Computed values

DFT (r2SCAN) gives a freestanding 1.24 nm thick membrane with (111) surface orientation, made of NiSi2 in Fm-3m (12 atomic layers, both faces Si-terminated and cut 0.78 Å above the next Ni layer, with 8 O atoms/nm² adsorbed in an ordered layer on the top face) (remark: not checked against measurements) a surface binding energy per adsorbed O atom with respect to ½ O2 (negative if favourable, not ZPE-corrected) of -2.35 eV.
DFT (PBEsol) gives a free-standing 1.2 nm thick (110) film of CoAl in Pm-3m (6 atomic layers, with 8.9 O atoms/nm² adsorbed in an ordered layer on the top face) (remark: not checked against measurements) a surface binding energy per adsorbed O atom with respect to ½ O2 (negative if favourable, not ZPE-corrected) of -3.38 eV.